{"compound": "RuWC2", "space_group": "No. 156", "method": "PET-MAD-S 1.6 (machine-learned potential)", "polycrystalline shear modulus in the Voigt-Reuss-Hill approximation [GPa]": 16.51, "polycrystalline Young's modulus (Hill) [GPa]": 48.51, "stiffness matrix element C11 [GPa]": 296.3, "stiffness matrix element C12 [GPa]": 211.7, "stiffness matrix element C13 [GPa]": 241.2, "stiffness matrix element C33 [GPa]": 416.5}
{"compound": "YSc3AlN5", "space_group": "No. 8", "system": "biaxially strained by -0.5% in the (010) plane", "method": "PET-OMat-S+D3(BJ) (machine-learned potential)", "elastic strain energy [meV per atom]": 0.720, "mean in-plane normal stress in the tension-positive convention [GPa]": -2.065}
{"compound": "NbSnSe2Te2", "space_group": "No. 10", "system": "biaxially strained by -4.5% in the (001) plane", "method": "PBE+D3(BJ)", "electronic density of states near the Fermi level (within about 0.2 eV) [states/eV per atom]": 0.418, "elastic strain energy [meV per atom]": 30.65, "mean in-plane normal stress in the tension-positive convention [GPa]": -4.342}
{"compound": "SrCoSiO4", "space_group": "No. 62", "method": "PBE+U", "E_form [eV/atom]": -2.8}